Computed values

crystal & symmetry & system & functional & result \\
\hline
HfSn2S4Se2 & - & neutral Se vacancy defect (Vac_Se) (next to 3 Sn) in a sheet, supercell size: 27 atoms & GLLB-SC & calculated maximum bandgap in the neighbourhood of the Fermi energy 1.043 eV; calculated E_gap (HOMO-LUMO) 1.043 eV \\
MoAs2 (100) & C2/m & slab thickness = 3.9 Å & DFT (LDA) & WF 4.7 eV \\
Al2NP & R-3m & (10-10) surface, 4.6 Å film & PET-OMAD-S (machine-learned potential) & γ_surf 1.0 J/m^2 \\
In2AlSb2As (11-20) & P3m1 & slab thickness = 11.1 Å & r2SCAN+rVV10 & E_vac − E_VBM 5.0 eV \\